Computed values

| Compound | System | Theory | Remark | Result |
|---|---|---|---|---|
| bare (001)-oriented monoclinic HfO₂ surface | ordered monolayer of the thiol C6H5F9S (R-SH → RS* + H*, R = 1H,1H,2H,2H-perfluorohexyl, H* on a surface anion) | rev-vdW-DF2 | this kind of calculation missed its lab check; at one density or more, includes a rearrangement of the surface | coverage Γ of lowest E per molecule (tested at 1.9, 2.53 and 3.79) 1.90 molecules/nm² |
| bare tetragonal SrTiO3(001), TiO2-ended | ordered monolayer of the carboxylic acid C5H10O2 (R-COOH → RCOO* + H*, R = butyl, H* on a surface anion) | rev-vdW-DF2 | this kind of calculation missed its lab check | grafting density that minimizes the energy per molecule (candidates 3.3 and 4.95) 3.30 molecules/nm² |
| bare hexagonal La2O3(0001) | ordered monolayer of the sulfonic acid C18H38O3S (R-SO3H → RSO3* + H*, R = octadecyl, H* on a surface anion) | rev-vdW-DF2 | this kind of calculation missed its lab check; at one density or more, includes a rearrangement of the surface | coverage Γ of lowest E per molecule (tested at 2.99, 3.74 and 4.99) 3.74 molecules/nm² |
| unmodified TiN (100) surface | ordered monolayer of the amine C4H11N (R-NH2 → RNH2*, R = butyl) | rev-vdW-DF2 | this kind of calculation missed its lab check | coverage Γ of lowest E per molecule (tested at 3.2, 3.74 and 4.48) 3.20 molecules/nm² |